Calculated properties

rhombohedral Ca₃Ag₇Al₂ (R3̄m, No. 166) by r2SCAN => states at the Fermi level per eV per atom of its element (Ca 3d) 0.45, states at the Fermi level per eV per atom of its element (Ag 4d) 0.045, states at the Fermi level per eV per atom of its element (Al 3p) 0.46
CsNaAu (I4/mmm) by r2SCAN => plasma frequency 2.04 eV, rms Fermi velocity 4.15 ×10⁵ m/s, resistivity times mean free path 54.8 ×10⁻¹⁶ Ω m², lowest plasma frequency 1.38 eV, highest plasma frequency 2.29 eV, resistivity times mean free path along best axis 45.1 ×10⁻¹⁶ Ω m²
monoclinic RbBiMnSe₃ (P2₁/m, No. 11) by r2SCAN+rVV10 => mean Bader charge (Rb) 0.81 e, mean Bader charge (Bi) 1.16 e, mean Bader charge (Mn) 1.03 e, mean Bader charge (Se) -1.00 e
rhombohedral Rb₃KCdCl₆ (R3̄c, No. 167) by r2SCAN+rVV10 => electron mass (in the ab plane) 0.54 m_e, electron mass (along c) 0.51 m_e
trigonal PbMnIrO₆ (P3̄1c, No. 163) by HSE06 => calculated least direct gap 0.73 eV
monoclinic Sr₅MnN₅ (C2/m, No. 12) by r2SCAN => largest spin moment within a sphere 0.80 μB
Nb3Mo3SnSi (R3) by r2SCAN => elastic constant (C15) 0.3 GPa
Sc6ON2 (C2/m) by r2SCAN => quadrupole coupling size (N) 0.269 MHz, highest NQR line (N) 0.233 MHz